DFT results

According to r²SCAN, Sn→Ru substitution (Sn in place of Ru) at the Σ3 (112)[1-10] symmetric tilt GB in CsCl-structure RuAl (Ru substitutional site, 1.3 Å off the boundary plane, 1 solute/0.87 nm²) (remark: not checked against measurements; the host has moments that may be an artifact) has a solute segregation energy, referenced to a substitutional site in bulk RuAl (negative values favour segregation) of -0.50 eV. At the r²SCAN level, P substituting for Ru at the coincidence interface of RuAl(110) with Ta-terminated WC-type TaN(0001) (substituting on the most open Ru site, one solute atom per 1.51 nm², matched at 6:10 surface cells, rotated by 24.7°, TaN strained by 1.6% and -0.5%) (remark: not checked against measurements; an idealized interface, with no sites tried inside the TaN; a lower, rearranged form isn't counted) shows a solute segregation energy, referenced to a substitutional site in bulk RuAl (negative values favour segregation) of -0.79 eV.